{"compound": "Sr2Ir4InSb3", "space_group": "P-4m2", "system": "(1 0 1) face, terminated by 2 Sr over IrIn", "method": "r²SCAN", "workfunction [eV]": 2.22}
{"compound": "SrLaI4", "space_group": "C2/c", "system": "(0 1 0) face, terminated by 2 I over Sr", "method": "r²SCAN+rVV10", "workfunction [eV]": 2.78}